crystal; space group; theory; result
orthorhombic TlU2Se6; Immm, orthorhombic; r²SCAN+rVV10; calculated band gap 0.00 eV
CaGdPt2; P4/mmm; r²SCAN; "Gd 5d electron count per atom (filled states) 2.2; band center ε_5d − EF of occupied Gd states -3.24 eV; Gd 4f electron count per atom (filled states) 7.1; band center ε_4f − EF of occupied Gd states -5.23 eV; Pt 5d electron count per atom (filled states) 9.2; band center ε_5d − EF of occupied Pt states -3.16 eV"
orthorhombic Rb3MoO4; Pmn21, orthorhombic; HSE06; calculated minimum direct band gap 1.70 eV
cubic TiMnRhIr; F-43m, cubic; r²SCAN; "ratio of absorption cross-section to particle volume for a small sphere suspended in water at wavelengths of 400 to 700 nm 8.7 μm²/μm³; ratio of absorption cross-section to particle volume for a small sphere suspended in water at wavelengths of 700 to 1350 nm 3.6 μm²/μm³"
monoclinic NiCuAu4; C2/m, monoclinic; r²SCAN; "worst-axis resistivity scaling figure of merit ρ0 × λ 12.4 ×10⁻¹⁶ Ω m²; transport spin polarization Pt 44 %"
FeSi-type OsSi; P213, cubic; r²SCAN; "11 component of the elastic stiffness tensor in Voigt notation 268 GPa; 12 component of the elastic stiffness tensor in Voigt notation 202 GPa; 44 component of the elastic stiffness tensor in Voigt notation 166 GPa"
monoclinic Ba3SbAs; P21/c, monoclinic; r²SCAN+rVV10; "linear pressure coefficient of Eg -59.2 meV/GPa; calculated band gap volume deformation potential 1.53 eV; calculated dE_g^dir/d ln V -0.71 eV; bulk modulus B 25.8 GPa"
hexagonal CaLaPt4Sn2; P-6m2, hexagonal; r²SCAN; "Sn 5s electron count per atom (filled states) 1.4; band center ε_5s − EF of occupied Sn states -8.04 eV; Sn 5p electron count per atom (filled states) 2.8; band center ε_5p − EF of occupied Sn states -3.61 eV"